Calculated properties

When the (010) surface of BaO3 (space group Aea2) (7.1 Å film) is calculated with HSEsol+SOC, the VBM depth below vacuum is 5.3 eV.
We ran SOGGA11 on the H_i× defect in Nb14MoIn (space group P4/mmm, #123) (32-atom cell, from the pure elements) (remark: doubtful: it includes the strain energy of another functional's geometry) and found that its defect formation enthalpy ΔHf is -0.4 eV.
When a neutral H vacancy in TbC3O6H3 (space group R3m) (26-atom cell, from the pure elements) is calculated with r²SCAN (remark: doubtful: it includes the strain energy of another functional's geometry), the defect formation enthalpy ΔHf is 1.6 eV.
We ran LDA on the H_i× defect in Na2CaSnBr6 (space group R3, #146) (30-atom cell) and found that its calculated max. energy gap near EF is 2.451 eV and its calculated HOMO-LUMO gap is 0.418 eV.